Crystal & Symmetry & Theory & Magnetic moment per atom [μB per atom] \\
\hline
V$_4$N & P3$_1$21 & r2SCAN & 0.0 \\
Ta$_3$MoNi$_2$B$_4$ & Amm2 & r2SCAN & 0.0 \\
La$_3$CuO$_6$ & P2/m & r2SCAN+U & 0.0 \\
Y$_2$ScAlO$_6$ & P4$_2$ & r2SCAN & 0.0 \\